First-principles data

When PbCd5Se2S3Te [Cm] is calculated with PBEsol, the conduction-band effective mass is 0.28 mₑ.

When MgHgSe2 [P3m1, trigonal] is calculated with LDA, the unit-cell parameter a is 4.250 angstrom and the c-axis lattice parameter is 6.852 angstrom.